We ran DFT (PBEsol) on BeZn3SeTe3 in Amm2 (remark: doubtful) and found that its static dielectric constant is 10.6.
When cinnabar-type mercury telluride (sheared by +2.4% between the [11-20] and [0001] axes) is calculated with HSE06 hybrid DFT, the theoretical band gap is 1.30 eV. In the lab, unstrained HgTe (zincblende, F-43m) shows a band gap of 0.0 eV (298 K, zero-gap, direct).
We ran HSE06 hybrid DFT on Rb2Li2SeTe in P4mm and found that its theoretical smallest direct gap is 3.120 eV.
When ScTaO4 in C2/c (-3.6% biaxial strain in the (001) plane) is calculated with HSE06 hybrid DFT, the lattice constant a is 6.513 Å, the lattice constant b is 10.25 Å, the lattice constant c is 4.959 Å, the density is 7.569 g/cm³, the mean distance to the nearest neighbour is 1.933 Å and the shortest distance from Sc to its first shell of neighbours is 2.101 Å.